Calculated properties

Compound  Case  Method  Remark  Result
low-density a-InGaZnO4 model with ρ = 4.75 g·cm⁻³  O atom (bonded to 1 In and 2 Ga at 1.86 to 2.23 Å), undefected host, quenched structure no. 2  r2SCAN with semicore states  such values missed their lab check; a learned potential made the glass  NQCC C_Q for ¹⁷O 4.14 MHz
amorphous In-Ga-Zn oxide (In:Ga:Zn = 3:1:2)  O atom (bonded to 2 Ga and 1 Zn at 1.84 to 2.02 Å), defect-free, quenched sample 6  r2SCAN with semicore states  such values missed their lab check; a learned potential made the glass  NQCC C_Q for ¹⁷O -3.01 MHz
a-In2O3  O atom (bonded to 3 In at 2.07 to 2.14 Å), undefected host, quenched structure no. 2  LAK on r2SCAN geometries  such values missed their lab check; a learned potential made the glass  NQCC C_Q for ¹⁷O 4.25 MHz
a-In–Ga–Zn–O with cation ratio In:Ga:Zn = 2:1:1  O atom (bonded to 1 In, 1 Ga and 1 Zn at 1.88 to 2.06 Å), undefected host, quenched structure no. 2  HSE06 on r2SCAN geometries  such values missed their lab check; a learned potential made the glass  NQCC C_Q for ¹⁷O 3.75 MHz
a-In–Ga–Zn–O with cation ratio In:Ga:Zn = 1:4:1  O atom (bonded to 2 Ga and 1 Zn at 1.83 to 1.97 Å), undefected host, quenched structure no. 2  LAK on r2SCAN geometries  such values missed their lab check; a learned potential made the glass  NQCC C_Q for ¹⁷O 5.05 MHz
a-In–Ga–Zn–O with cation ratio In:Ga:Zn = 4:1:1  O atom (bonded to 1 In, 1 Ga and 2 Zn at 1.96 to 2.23 Å), undefected host, quenched structure no. 3  r2SCAN with semicore states  such values missed their lab check; a learned potential made the glass; the sign means little, as η is near 1  NQCC C_Q for ¹⁷O -1.98 MHz
amorphous indium-gallium oxide (1:1 In:Ga)  O atom (bonded to 3 In; to 3 In and 1 Ga without the defect; 3.45 Å from the defect) at an O vacancy holding one H (charge -1; as H on metal; the missing O was bonded to 4 In; nearest metals In at 2.1 Å, In at 2.3 Å, In at 2.3 Å, In at 2.6 Å and Ga at 3.1 Å)  r2SCAN meta-GGA  such values missed their lab check; a learned potential made the glass; it may ionize in a larger cell; metals trap two of the electrons, and in HSE06 such forms are almost never as stable as charge +1  NQCC C_Q for ¹⁷O 2.39 MHz; electric-field-gradient (EFG) asymmetry η 0.32
a-In–Ga–Zn–O with cation ratio In:Ga:Zn = 1:1:4  O atom (bonded to 2 In and 1 Zn; 3.79 Å from the defect) at interstitial H (charge -1; as a hydroxyl; nearest metals Zn at 2.5 Å, Zn at 2.6 Å, In at 2.7 Å, In at 2.8 Å and Zn at 2.9 Å)  HSE06 on r2SCAN geometries  such values missed their lab check; a learned potential made the glass; it may ionize in a larger cell; metals trap two of the electrons, and in HSE06 such forms are almost never as stable as charge +1  NQCC C_Q for ¹⁷O 5.42 MHz
amorphous indium-zinc oxide (1:1 In:Zn)  O atom (bonded to 4 In; 3.08 Å from the defect) at interstitial H (charge -1; as H on metal; nearest metals Zn at 1.7 Å, In at 1.8 Å, Zn at 2.5 Å, In at 2.8 Å and Zn at 3.3 Å)  r2SCAN meta-GGA  such values missed their lab check; a learned potential made the glass; usually not the lowest form at this charge  NQCC C_Q for ¹⁷O 2.25 MHz; electric-field-gradient (EFG) asymmetry η 0.79
amorphous In-Ga-Zn oxide (In:Ga:Zn = 3:1:1)  O atom (bonded to 2 In and 2 Zn at 1.90 to 2.38 Å), defect-free, quenched sample 1  HSE06 on r2SCAN geometries  such values missed their lab check; a learned potential made the glass  NQCC C_Q for ¹⁷O 2.45 MHz
amorphous In-Ga-Zn oxide (In:Ga:Zn = 1:1:2)  O atom (bonded to 2 In and 2 Zn at 1.84 to 2.12 Å), defect-free, quenched sample 2  r2SCAN with semicore states  such values missed their lab check; a learned potential made the glass  NQCC C_Q for ¹⁷O 2.16 MHz
a-In–Ga–Zn–O with cation ratio In:Ga:Zn = 4:2:3  O atom (bonded to 1 In, 1 Ga and 1 Zn; 2.80 Å from the defect) at interstitial H (charge -1; as H on metal; nearest metals Zn at 1.7 Å, In at 2.0 Å, Ga at 2.5 Å, Zn at 3.0 Å and In at 3.1 Å)  LAK on r2SCAN geometries  such values missed their lab check; a learned potential made the glass; usually not the lowest form at this charge; includes a lasting rearrangement of the glass  NQCC C_Q for ¹⁷O 3.54 MHz
amorphous indium-gallium oxide (1:2 In:Ga)  O atom (bonded to 3 Ga; 2.78 Å from the defect) at interstitial H (charge -1; as a hydroxyl; nearest metals Ga at 2.3 Å, Ga at 2.6 Å, Ga at 2.7 Å, In at 2.8 Å and Ga at 3.1 Å)  LAK on r2SCAN geometries  such values missed their lab check; a learned potential made the glass; metals trap two of the electrons, and in HSE06 such forms are almost never as stable as charge +1; includes a lasting rearrangement of the glass  NQCC C_Q for ¹⁷O 4.89 MHz
amorphous In-Zn oxide (In:Zn = 1:3)  O atom (bonded to 4 Zn at 1.96 to 2.18 Å), defect-free, quenched sample 4  r2SCAN with semicore states  such values missed their lab check; a learned potential made the glass  NQCC C_Q for ¹⁷O 2.92 MHz
amorphous Ga-Zn oxide (Ga:Zn = 1:1)  O atom (bonded to 2 Ga and 1 Zn; 3.07 Å from the defect) at interstitial H (charge +1; as a hydroxyl; nearest metals Ga at 2.2 Å, Zn at 2.4 Å, Zn at 2.5 Å, Zn at 2.6 Å and Ga at 2.7 Å)  LAK on r2SCAN geometries  such values missed their lab check; a learned potential made the glass  NQCC C_Q for ¹⁷O 4.95 MHz
a-In–Ga–Zn–O with cation ratio In:Ga:Zn = 2:1:3  O atom (bonded to 3 In and 1 Ga; 3.94 Å from the defect) at an O vacancy holding one H (charge -1; as H on metal; the missing O was bonded to 2 In and 1 Zn; nearest metals Zn at 1.8 Å, In at 2.1 Å, In at 2.3 Å, In at 3.3 Å and In at 3.4 Å)  r2SCAN meta-GGA  such values missed their lab check; a learned potential made the glass; metals trap two of the electrons, and in HSE06 such forms are almost never as stable as charge +1; includes a lasting rearrangement of the glass  NQCC C_Q for ¹⁷O 2.73 MHz; electric-field-gradient (EFG) asymmetry η 0.56
a-In–Ga–Zn–O with cation ratio In:Ga:Zn = 2:3:1  O atom (bonded to 1 In and 2 Ga at 1.84 to 2.07 Å), undefected host, quenched structure no. 2  LAK on r2SCAN geometries  such values missed their lab check; a learned potential made the glass  NQCC C_Q for ¹⁷O 5.24 MHz
amorphous gallium-zinc oxide (1:2 Ga:Zn)  O atom (bonded to 1 Ga and 2 Zn; 2.99 Å from the defect) at an O vacancy holding one H (charge -1; as H on metal; the missing O was bonded to 1 Ga and 3 Zn; nearest metals Zn at 1.5 Å, Zn at 1.6 Å, Zn at 1.8 Å, Zn at 2.0 Å and Zn at 3.3 Å)  r2SCAN meta-GGA  such values missed their lab check; a learned potential made the glass; metals trap two of the electrons, and in HSE06 such forms are almost never as stable as charge +1; the sign means little, as η is near 1  NQCC C_Q for ¹⁷O -3.93 MHz; electric-field-gradient (EFG) asymmetry η 0.94
amorphous In-Ga oxide (In:Ga = 1:5)  O atom (bonded to 3 Ga; 2.95 Å from the defect) at an O vacancy holding two H (charge 0; as two H on metals; the missing O was bonded to 3 Ga; nearest metals Ga at 2.0 Å, Ga at 2.0 Å, Ga at 2.5 Å, Ga at 3.2 Å and Ga at 3.6 Å)  r2SCAN meta-GGA  such values missed their lab check; a learned potential made the glass  NQCC C_Q for ¹⁷O 4.60 MHz; electric-field-gradient (EFG) asymmetry η 0.75
a-In–Ga–Zn–O with cation ratio In:Ga:Zn = 1:3:2  O atom (bonded to 1 In, 1 Ga and 2 Zn; to 2 Ga and 1 Zn without the defect; 3.82 Å from the defect) at interstitial H (charge -1; as a hydroxyl; nearest metals Ga at 2.4 Å, In at 2.7 Å, In at 2.8 Å, Ga at 3.1 Å and Zn at 3.4 Å)  LAK on r2SCAN geometries  such values missed their lab check; a learned potential made the glass; metals trap two of the electrons, and in HSE06 such forms are almost never as stable as charge +1  NQCC C_Q for ¹⁷O 1.82 MHz
a-In–Ga–Zn–O with cation ratio In:Ga:Zn = 2:2:1  O atom (bonded to 1 In and 2 Ga; 3.12 Å from the defect) at interstitial H (charge +1; as a hydroxyl; nearest metals Ga at 2.3 Å, Ga at 2.5 Å, Ga at 2.6 Å, In at 2.7 Å and In at 3.5 Å)  LAK on r2SCAN geometries  such values missed their lab check; a learned potential made the glass; includes a lasting rearrangement of the glass  NQCC C_Q for ¹⁷O 4.65 MHz
amorphous In-Zn oxide (In:Zn = 1:2)  O atom (bonded to 3 In and 1 Zn; to 2 In and 1 Zn without the defect; 3.57 Å from the defect) at an O vacancy holding one H (charge -1; as H on metal; the missing O was bonded to 2 In and 2 Zn; nearest metals Zn at 1.9 Å, Zn at 2.0 Å, In at 2.2 Å, In at 2.4 Å and Zn at 3.3 Å)  r2SCAN meta-GGA  such values missed their lab check; a learned potential made the glass; it may ionize in a larger cell; metals trap two of the electrons, and in HSE06 such forms are almost never as stable as charge +1  NQCC C_Q for ¹⁷O 3.31 MHz; electric-field-gradient (EFG) asymmetry η 0.19
amorphous indium-zinc oxide (2:1 In:Zn)  O atom (bonded to 3 In and 1 Zn at 2.05 to 2.25 Å), undefected host, quenched structure no. 2  r2SCAN with semicore states  such values missed their lab check; a learned potential made the glass  NQCC C_Q for ¹⁷O -1.48 MHz
amorphous indium-zinc oxide (1:5 In:Zn)  O atom (bonded to 4 Zn; 3.17 Å from the defect) at an O vacancy holding one H (charge -1; as H on metal; the missing O was bonded to 4 Zn; nearest metals Zn at 1.8 Å, Zn at 1.9 Å, Zn at 2.1 Å, Zn at 2.7 Å and Zn at 3.1 Å)  LAK on r2SCAN geometries  such values missed their lab check; a learned potential made the glass; it may ionize in a larger cell; metals trap two of the electrons, and in HSE06 such forms are almost never as stable as charge +1; the sign means little, as η is near 1  NQCC C_Q for ¹⁷O -1.93 MHz